We ran DFT (r2SCAN) on MnTi$_3$N$_4$ (I4/mmm, tetragonal) and found that its shear modulus G is 178 GPa and its Young's modulus E is 435 GPa.
We ran r2SCAN+rVV10 on magnesium chloride (0001) grown on copper gallium sulfide (101) and found that its work of separation per unit area is 0.170 J m-2, its shortest interatomic distance across the interface is 3.37 Å and its dipole-induced potential shift at the interface is -0.0738 eV.
When CdZnOS (Pca2$_1$, orthorhombic) is calculated with DFT (r2SCAN), the shear modulus G is 26 GPa and the Young's modulus E is 71 GPa.
When titanium dioxide (100) (P4$_2$/mnm)/chromium sulfide bromide (001), coincidence cell 2 is calculated with r2SCAN+rVV10 with HSE06 band edges, the band offset VBM(TiO$_2$) − VBM(CrSBr) is -1.29 eV and the band offset CBM(TiO$_2$) − CBM(CrSBr) is 0.349 eV.